Compound & Symmetry & Case & Functional & Remark & Result \\
\hline
amorphous InGaZnO$_4$ generated with a cooling rate of 270 K/ps & - & In atom (neighbours O at 2.07, 2.13, 2.21, 2.29, 2.39 and 2.51 Å; nearest metal Ga at 3.08 Å; 4.06 Å from the defect) at an O vacancy (charge +1; the missing O was bonded to 2 In and 1 Ga; nearest metals Ga at 1.3 Å, In at 2.3 Å, In at 3.0 Å, Zn at 3.1 Å and Zn at 3.6 Å) & HSE06 on r2SCAN geometries & a learned potential made the glass; it may ionize in a larger cell; this form is never the stable one in HSE06 & net s spin on the atom (in its PAW sphere) 0.008 electrons; net p spin on the atom (in its PAW sphere) 0.002 electrons; net d spin on the atom (in its PAW sphere) 0.000 electrons \\
HfO$_2$ with the monoclinic P21/c structure and 12.5% cationic substitution by Ti & - & on a (111) polar-phase template at -2% epitaxial strain, in its own energetically favored orientation, one Hf$_{28}$Ti$_4$O$_{64}$ quasirandom configuration & DFT (r2SCAN) & not checked against measurements; the monoclinic phase is strongly distorted & mean static permittivity (at fixed strain) 26.0; static permittivity normal to the film (at fixed strain, with its long axis at about 55° to the film's normal, its twofold axis at about 55° to the film's normal and the normal within its acute angle) 25.9; mean optical permittivity 4.77; lowest principal static permittivity (at fixed strain) 15.9; middle principal static permittivity (at fixed strain) 25.2; highest principal static permittivity (at fixed strain) 36.9 \\
amorphous HfO$_2$ surface bearing 6.7 OH groups per nm² & - & reaction O-H* + Ru(EtCp)2 → O-Ru(EtCp)* + EtCpH (Ru(EtCp)2 = bis(ethylcyclopentadienyl)ruthenium) at a full inhibitor layer of (dimethylamino)trimethylsilane (bound by SiMe3(NMe2) + H* → SiC3H9* + C2H7N; 2.5 per nm²), 1.19 nm² supercell, gas pressure 10 Pa & transition-state theory on rev-vdW-DF2//r2SCAN+rVV10 & not checked against measurements; an unconfirmed saddle; one patch of a glass that a learned potential made; with estimated vibrations & Arrhenius activation energy of the reaction from the adsorbed state (250 °C) 3.18 eV; log10 of the rate constant of the reaction from the adsorbed state in s⁻¹ (250 °C) -18.1; log10 of the reaction probability per collision (250 °C) -30.0 \\
monoclinic (P21/c) HfO2 with Ce on 6.25% of the cation sites & - & clamped to the polar phase's (001) plane at 0% biaxial strain, in its own lowest orientation, one quasi-random Hf30Ce2O64 cell & DFT (LDA) & not checked against measurements & energy relative to the polar Pca21 film -27.6 meV per formula unit \\
loss of one H from SiH$_3$OC(CH$_3$)(CHC(CH$_3$)(O))* to form SiH$_2$OC(CH$_3$)(CHC(CH$_3$)(O))* and H* on Si-terminated NiSi$_2$(111) & - & - & r2SCAN+rVV10//rev-vdW-DF2 & the same calculation in rev-vdW-DF2 missed its lab check & energy of the transition state relative to the gas-phase reactant -1.23 eV \\
SiH$_3$SiH* on Si-terminated C54-TiSi$_2$(111) & - & - & rev-vdW-DF2 & this method missed its lab check & formation energy (against SiH4(g) and H2(g)) -0.48 eV \\
Si$_3$Ge (space group P-4m2) in which Bi replaces 6.25% of the Ge atoms (7.5×10²⁰ cm⁻³) & - & ordered alloy supercell, periodic charge-neutral doping, pristine r2SCAN lattice constants, SOC not included & TASK on r2SCAN geometries & not checked against measurements & dopant scattering potential for electrons (rms matrix element times cell volume, between states 0.57 Å⁻¹ apart and 0.21 eV from the band edge) 71 eV Å³ \\
HfSiO$_4$ (hafnium(IV) silicate) & No. 141 & Cu-for-Hf substitution (Cu$_{\mathrm{Hf}}$), ground-state structure at each charge state q & hybrid DFT (HSE06) & not checked against measurements & relaxation volume (charge -3, Fermi level at the valence band top) 10.5 Å³; relaxation volume (charge -3, Fermi level at the conduction band bottom) -1.4 Å³; slope of the formation energy with tensile biaxial strain in the (001) plane (charge -3, Fermi level at the valence band top) -137 meV/%; slope of the formation energy with tensile strain under uniaxial stress along [100] (charge -3, Fermi level at the valence band top) -65 meV/% \\
RhAl (rhodium aluminide) & No. 221 & randomly distributed substitutional Rh on Al sites, 2.8 defects per 100 lattice sites, i.e. 6% of the Al sublattice, static lattice, directionally averaged & LDA + Kubo-Greenwood on PBEsol geometries & not checked against measurements & residual resistivity 117 μΩ cm; residual resistivity per defect concentration 41 μΩ cm per % of sites \\
reaction Ti(CH3CH(CH3)O)2(NH3)* → Ti(CH3CH(CH3)OH)(CH3CH(CH3)O)(NH2)* on N/Ti-terminated TiN(100) & - & - & RPBE//rev-vdW-DF2 & - & activation barrier from the adsorbed reactant 0.97 eV \\
formation of the In(OH)$_2$⁺/Cl⁻ ion pair in electron collisions with free InCl(OH)$_2$ molecules & - & - & PBE0-D3(BJ)//ωB97X-D3(BJ) & not checked against measurements & thermochemical threshold energy at 0 K 7.89 eV \\
surface reaction HCHO* → HCO* + H* on the Ni-terminated δ-Ni$_2$Si(100) surface (axes b < a < c) & - & - & RPBE//rev-vdW-DF2 & - & activation barrier from the adsorbed reactant 0.28 eV; energy of the transition state relative to the gas-phase reactant -0.16 eV \\
MgO(111) (hydroxylated, initial bridging OH: 13.1 nm⁻², HF adsorbed: 6.6 nm⁻²) & - & lateral cell area of 0.92 nm² & r2SCAN+rVV10 & a rebuilt layer, which a real surface needn't reach; from a provisional projection & mean H-O ICOHP (added H bonded to 1 O) -9.21 eV; mean H-O bond order ICOBI (added H bonded to 1 O) 0.74 \\
SiCl$_2$SiCl$_3$(ads) on the mixed Sc–Si termination of ScSi(010) (unit cell edges c < a < b) & - & - & rev-vdW-DF2 & this method missed its lab check; a bond is so stretched that an adsorbate may be little more than its pieces & formation energy (against HCl(g), SiH4(g) and H2(g)) -7.09 eV \\
CCCCC* → CCC* + C2* on Ir(111) & - & - & rev-vdW-DF2 & this method missed its lab check & activation barrier from the adsorbed reactant 1.69 eV \\
Sc-substituted wurtzite AlN (41.7% cation-site substitution) & - & (0001) thin film, in-plane biaxial strain +1%, one Al$_{28}$Sc$_{20}$N$_{48}$ quasirandom supercell, homogeneous ferroelectric switching along the path through the planar h-BN-like configuration & DFT (r2SCAN) & - & spontaneous polarization (half the charge switched along c) 96.0 μC/cm² \\
ordered Hf$_{0.5}$Zr$_{0.5}$O$_2$ & No. 65 & La-for-Hf substitution (La$_{\mathrm{Hf}}$) & DFT (r2SCAN) & - & distance from the La atom to its nearest neighbour, O (charge 0) 2.27 Å; displacement of the La atom from the lattice site (charge 0) 0.34 Å; distance from the La atom to its nearest neighbour, O (charge -1) 2.29 Å; displacement of the La atom from the lattice site (charge -1) 0.13 Å \\
gaseous ZnCl(O2CH) & - & name: chloro(formato)zinc & ωB97M-V//ωB97X-D3(BJ) & not checked against measurements & vertical ionization energy 11.37 eV; adiabatic ionization energy (the cation is rearranged) 10.77 eV; adiabatic electron affinity 0.96 eV; anion vertical detachment energy 2.24 eV \\
alpha-AlF$_3$ (01$\bar{1}$2) slab with one surplus AlF$_3$ formula unit on the surface & - & reaction Al(acac)2* + F* + Sn(acac)2(g) → Al(acac)3* + SnF(acac)(g) at the added Al atom (originally bonded to 5 F), lateral cell area of 1.92 nm² & rev-vdW-DF2//r2SCAN+rVV10 & not checked against measurements; a state may be metastable; crowded by its periodic images & reaction energy of the ligand's uptake -0.22 eV \\
Cu(111) (clean surface) & - & RuO4 adsorbed on a full inhibitor layer of diethyl sulfide (bound by Et2S → C4H9S* + ½ H2; 2.7 per nm²), less one molecule per cell,, 1.48 nm² supercell, gas pressure 10 Pa & transition-state theory on optB88-vdW//r2SCAN+rVV10 & not checked against measurements; with estimated vibrations & log10 of the equilibrium fractional coverage by the intact molecule, ignoring reactions (250 °C) 0.0 \\
CH$_2$CCH/MoSi$_2$(10$\bar{1}$1) (hexagonal phase, Si termination) & - & - & r2SCAN+rVV10//rev-vdW-DF2 & the same calculation in rev-vdW-DF2 missed its lab check & formation energy (against CH4(g) and H2(g)) 2.97 eV \\
hydroxylated monoclinic ZrO2(-111), with 4.5 bridging OH per nm² & - & C atom (in C12H33HfN4; bonded to 3 H and C; one of 4 alike) of reacted Hf(NEtMe)4 (turned into C12H33HfN4 (with H from the slab, on O and Zr)), coverage 0.75 per nm² & r2SCAN ΔSCF on r2SCAN+rVV10 geometries & its lab check passed, but had no case like this; other products may be lower & core-level C 1s binding energy (from the vacuum level of the adsorbate-free surface, calibrated to one measured line) 289.24 eV \\
amorphous In-Ga-O with In:Ga = 1:1 & - & O atom (of a hydroxyl; neighbours In at 2.17 Å (which has 5 O), In at 2.34 Å (6 O), In at 2.59 Å (7 O); H at 0.980 Å; 0.98 Å from the defect) at interstitial H (charge +1; as a hydroxyl; nearest metals In at 2.7 Å, In at 2.7 Å, In at 2.9 Å, Ga at 2.9 Å and In at 3.0 Å) & HSE06 ΔSCF on r2SCAN geometries & a learned potential made the glass; without the cell's charged background, about 0.2 eV higher per unit of positive charge & core-level O 1s binding-energy shift (relative to its element's mean in the defect-free film) 1.15 eV \\
gas-phase reaction SnMe3(OMe) → SnHMe3 + HCHO & - & - & PBE0-D3(BJ) & not checked against measurements & reaction enthalpy at 298 K 123.1 kJ/mol; reaction entropy at 298 K and 1 bar 138 J/(mol K) \\
Hf$_{0.5}$Zr$_{0.5}$O$_2$:Ga (6.25 cat%) in the monoclinic P21/c phase with compensating V_O on 1.56% of sites & - & on a (001) polar-phase template at -2% epitaxial strain, in its own energetically favored orientation, one Hf$_{15}$Zr$_{15}$Ga$_2$O$_{63}$ quasirandom configuration & DFT (r2SCAN) & not checked against measurements & mean static permittivity (at fixed strain) 18.3; static permittivity normal to the film (at fixed strain, with its long axis along the film's normal and its twofold axis in the film's plane) 16.0; mean optical permittivity 4.68; lowest principal static permittivity (at fixed strain) 15.4; middle principal static permittivity (at fixed strain) 19.4; highest principal static permittivity (at fixed strain) 20.1 \\
isolated gallium atom on a free-standing hexagonal BN monolayer with a single boron vacancy & - & adatom at its binding site & r2SCAN+rVV10 & - & Bader charge of Ga 1.66 e; Hirshfeld moment of Ga 0.00 μB; net spin moment 0 μB; shortest Ga-N distance 1.77 Å \\
LaSi$_2$ (lanthanum disilicide) & No. 141 & Si-on-La antisite (Si$_{\mathrm{La}}$) & DFT (r2SCAN) & - & relaxation volume (96-site supercell) -3.3 Å³; Bader charge of the antisite Si atom -0.05 e \\
electron-attachment-induced cleavage of vapor-phase BCl$_3$ into neutral BCl$_2$ and the atomic chlorine anion & - & - & PBE0-D3(BJ)//ωB97X-D3(BJ) & not checked against measurements & thermochemical threshold energy at 0 K 1.49 eV \\
bare α-Al2O3(0001) & - & C atom (in C2H5Zn; bonded to 3 H and C) of reacted ZnEt2 (split into C2H5Zn (on O) and C2H5 (on Al)), coverage 0.73 per nm² & HSE06 ΔSCF on r2SCAN+rVV10 geometries & its lab check passed, but had no case like this; other products may be lower & core-level C 1s binding energy (from the vacuum level of the adsorbate-free surface, calibrated to one measured line) 290.58 eV \\
amorphous SiO$_2$ surface bearing 4.1 OH groups per nm² & - & tricarbonyl(trimethylenemethane)ruthenium adsorbed on a full inhibitor layer of acetic acid (bound by AcOH + OH* → C2H3O2* + H2O; 3.4 per nm²), less one molecule per cell,, 1.45 nm² supercell, gas pressure 10 Pa & transition-state theory on r2SCAN+rVV10 & not checked against measurements; one patch of a glass that a learned potential made; the slab has a lower form; with estimated vibrations & log10 of the equilibrium fractional coverage by the intact molecule, ignoring reactions (250 °C) -8.2 \\
near-interface O vacancy in Si$_4$O$_5$N$_2$/Si(001) & - & 4.7 Å into the amorphous Si4O5N2 from interface 1, total charge 0, reaction: among the atoms of Si-Si + H2, a step that breaks H-H and forms Si-H and Si-H & hybrid DFT (HSE06) & one path at one site in one model; a more direct path may be much lower; may include a change elsewhere in the stack; not checked against measurements & forward barrier 1.14 eV; reverse barrier 3.88 eV \\
amorphous In-Ga-O with In:Ga = 1:5 & - & Ga atom (bonded to 5 O at 1.88 to 2.06 Å), quenched sample no. 1, free of defects & r2SCAN with semicore states & such values missed their lab check; a learned potential made the glass & quadrupole coupling C_Q of ⁷¹Ga -16.7 MHz \\